Calculations on cesium tantalum chloride (CsTaCl3) in P63/mmc with PET-MAD-S 1.6 (machine-learned potential) yield a volume of 27.4 Å³/atom. With AM05, we obtain for SrLaAgS2Se in Cmcm a calculated band gap of 1.77 eV. Calculations on Ru7Ir in P4/mmm with hybrid DFT (HSE06) (remark: doubtful: it includes the strain energy of another functional's geometry) yield an energy of formation of 0.38 eV/atom. Calculations on scheelite lutetium niobate (+0.8% equibiaxial strain in (001)) with hybrid DFT (HSE06) yield a volume of 12.1 Å³/atom. Calculations on Ti2Rh intermetallic in I4/mmm with BEEF-vdW yield a density of states within about 0.2 eV of the Fermi level of 0.513 states/eV per atom and a mean Fermi velocity of 3.877 10⁵ m/s. Calculations on magnesium iron oxide (MgFeO2) in Pmmm with DFT-PBEsol yield a density of 4.932 g/cm³, a mean distance to the nearest neighbour of 2.113 Å, a lattice constant a of 2.926 Å, a lattice constant b of 3.049 Å, a lattice constant c of 4.234 Å and a mean distance from the Fe site to its 6 nearest neighbours of 2.114 Å. Calculations on V3Pd2Pt intermetallic in P4/mmm with DFT-PBEsol yield an elastic constant C44 of 150.9 GPa, a Poisson's ratio (Hill average) of 0.279, a longitudinal speed of sound in a polycrystal of 5.947 km/s, a transverse speed of sound in a polycrystal of 3.293 km/s and an elastic Debye temperature of 456.8 K. Calculations on nickel chromium selenide (Ni4CrSe8) in F-43m with hybrid DFT (HSE06) (remark: not the ground state) yield a calculated band gap of 0.00 eV. With hybrid DFT (HSE06), we obtain for ordered Ge0.8Sn0.2S0.2Te0.4Se0.4 in C2/m a calculated band gap of 0.47 eV. Calculations on cesium barium hydride (CsBaH3) in Pm-3m with DFT-PBEsol yield an elastic constant C44 of 6.54 GPa, a Poisson's ratio (Hill average) of 0.258, a longitudinal speed of sound in a polycrystal of 2.994 km/s, a transverse speed of sound in a polycrystal of 1.711 km/s and an elastic Debye temperature of 188.9 K. Calculations on YCu4Al2 intermetallic in I4/mmm (-1.2% equibiaxial strain in (001)) with DFT (r2SCAN) yield a density of states within about 0.2 eV of the Fermi level of 0.356 states/eV per atom, an energy relative to the unstrained cell of 4.160 meV/atom and a mean in-plane stress, positive in tension of -3.688 GPa. Calculations on indium gold aluminum germanide (In3AuAl3Ge2) in P-62m (+2.4% (10-10) biaxial strain, out-of-plane dimension fixed) with DFT-PBEsol (remark: doubtful) yield an energy relative to the unstrained cell of 10.89 meV/atom. Calculations on NbPt5Zn2 intermetallic in I4/mmm with PET-OMAD-S (machine-learned potential) (remark: without LO-TO splitting) yield a top optical phonon of 218 cm-1. Calculations on In7Zn5 intermetallic in Pmm2 with vdW-DF3-opt1 yield a calculated band gap of 0.00 eV. With DFT (r2SCAN), we obtain for ZrCoNi6 in P4/mmm a net moment of 0.50 μB/atom. Calculations on Mg3Zr2TaZn3Sn3 in P-1 (P-1 order with 67% unlike pairs) with DFT (r2SCAN) yield a calculated band gap of 0.00 eV. With MACE-MPA-0 (machine-learned potential), we obtain for Mn2Co3Al in P-3m1 an energy of formation of -0.27 eV/atom. Calculations on CrHfF6 in I4/mmm (at 6 GPa) with DFT-PBEsol yield a volume of 15.8 Å³/atom. With DFT-PBEsol, we obtain for NbCo2 in P63/mmc (+0.8% biaxial strain in the (0001) plane) a net moment of 0.30 μB/atom. With DFT (LDA), we obtain for InBi (indium bismuthide) in P4/nmm ([110] axis strained by +2%, remaining dimensions unchanged) (remark: doubtful: the k-mesh, or the interpolation on it, may be too coarse) a density of states within about 0.2 eV of the Fermi level of 0.277 states/eV per atom and a mean Fermi velocity of 5.658 10⁵ m/s. Calculations on tantalum niobium selenide (TaNbSe) in I4mm with HSE03 yield a calculated band gap of 0.00 eV. Calculations on Au2CuSn4 in R-3m with PET-OMat-S (machine-learned potential) yield a volume of 23.5 Å³/atom. With DFT (r2SCAN), we obtain for CoPtPd6Si8 in Pm a calculated band gap of 0.00 eV. With PET-MAD-S 1.6+D3(BJ) (machine-learned potential), we obtain for Sc2H2ClBr3 in P3m1 a shear modulus (Hill average) of 22.96 GPa, a Young's modulus (Hill average) of 56.95 GPa, an elastic constant C11 of 131.1 GPa, an elastic constant C12 of 33.97 GPa, an elastic constant C13 of 6.70 GPa and an elastic constant C33 of 38.43 GPa.